First-principles data

Formula, Space group, Method, Result
K3NbO3S, P21/m, HSE06, theoretical direct gap E_g^dir 4.67 eV; theoretical E_g (with SOC) 4.62 eV
Al2 Co3 Ga1, P4/mmm, r2SCAN, cobalt 3d density of states at the Fermi energy per eV per cobalt atom 0.28; gallium 4s density of states at the Fermi energy per eV per gallium atom 0.005; gallium 4p density of states at the Fermi energy per eV per gallium atom 0.080; aluminum 3p density of states at the Fermi energy per eV per aluminum atom 0.080